First-principles data

SiC (F-43m), interstitial H at the Si core of the 90° Shockley partial, Burgers vector 1/6⟨112⟩, line along ⟨110⟩, glide plane (111), core structure: glide set, with the double-period reconstruction, one defect per 12.3 Å of line
functional: r²SCAN
remark: not checked against measurements
ε(+1/-1) − E_VBM,bulk at the core: 1.67 eV
ε(+1/-1) − E_VBM in the bulk: 1.30 eV

gallium monophosphide (F-43m), substitutional As on the Ga site at the Ga core of the undissociated 60° dislocation, Burgers vector 1/2⟨110⟩, line along ⟨110⟩, glide plane (111), core structure: glide set, with a 5/7 ring and a single period, one defect per 15.4 Å of line
functional: r²SCAN
remark: not checked against measurements
ε(+2/+1) − E_VBM in the bulk: 0.43 eV
ε(+1/0) − E_VBM in the bulk: 0.87 eV

gallium monoarsenide (F-43m), substitutional Mn on the Ga site at the Ga-core vacancy-type Frank partial, 1/3⟨111⟩ partial dislocation, line along ⟨110⟩, fault in the (111) plane, core configuration of lowest energy found, periodic images of the defect 16.0 Å apart along the line
functional: HSE06 on r2SCAN geometries
remark: not checked against measurements; includes the potential of a charged line, which depends on the cell
ε(+1/0) − E_VBM,bulk at the core: 0.28 eV
ε(0/-1) − E_VBM,bulk at the core: 0.30 eV